DFT results

compound	system	theory	remark	d(Hf–C) of the reacting pair at the TS [Å]	d(C–W) of the reacting pair at the TS [Å]
clean tungsten (110) surface	reaction HfCp2Me2 → Hf(C5H5)2Me* + Me* (HfCp2Me2 = bis(cyclopentadienyl)dimethylhafnium) at a full inhibitor layer of pyridine (bound by pyridine → C5H4N* + ½ H2; 4.7 per nm²), less one molecule per cell,, 1.48 nm² periodic slab model	r²SCAN+rVV10	an unconfirmed saddle	3.27	2.35